Calculated properties

| Formula | Space group | System | Functional | Remark | Surface energy [J/m2] |
|---|---|---|---|---|---|
| TcCo2Ga4 | P4/mmm | (112) surface | r²SCAN | - | 1.41 |
| monoclinic Ge1 O8 W2 (100) surface | P2/c | - | r²SCAN | perhaps lowered by a distortion | 0.56 |